First-principles data

## Al4SnO7 (Pmn21)
r2SCAN meta-GGA results
average volume of aluminum atoms by Bader partitioning: 3.6 Å^3
average volume of tin atoms by Bader partitioning: 26.0 Å^3
average volume of oxygen atoms by Bader partitioning: 17.5 Å^3

## TlYFeCl6 (C2)
r²SCAN+U+rVV10 results
average volume of thallium atoms by Bader partitioning: 32.6 Å^3
average volume of yttrium atoms by Bader partitioning: 13.9 Å^3
average volume of iron atoms by Bader partitioning: 11.0 Å^3
average volume of chlorine atoms by Bader partitioning: 32.9 Å^3

## Li3Pb2Br7 (Cmc21)
r²SCAN+rVV10 results
average volume of lithium atoms by Bader partitioning: 4.2 Å^3
average volume of lead atoms by Bader partitioning: 25.6 Å^3
average volume of bromine atoms by Bader partitioning: 39.3 Å^3

## alpha-mercury diiodide (P42/nmc)
r²SCAN+rVV10 results
average volume of mercury atoms by Bader partitioning: 28.0 Å^3
average volume of iodine atoms by Bader partitioning: 46.3 Å^3

## CoPdAs (P4/nmm)
r2SCAN meta-GGA results
average volume of cobalt atoms by Bader partitioning: 10.4 Å^3
average volume of palladium atoms by Bader partitioning: 16.2 Å^3
average volume of arsenic atoms by Bader partitioning: 14.5 Å^3

## AgGaTe2 (P21/c)
r²SCAN+rVV10 results
average volume of silver atoms by Bader partitioning: 22.8 Å^3
average volume of gallium atoms by Bader partitioning: 18.4 Å^3
average volume of tellurium atoms by Bader partitioning: 37.9 Å^3

## La12Ir5Pt2 (C2/m)
r2SCAN meta-GGA results
average volume of lanthanum atoms by Bader partitioning: 28.1 Å^3
average volume of iridium atoms by Bader partitioning: 37.5 Å^3
average volume of platinum atoms by Bader partitioning: 34.0 Å^3

## Ti3Mn (Immm)
r2SCAN meta-GGA results
average volume of titanium atoms by Bader partitioning: 13.2 Å^3
average volume of manganese atoms by Bader partitioning: 20.9 Å^3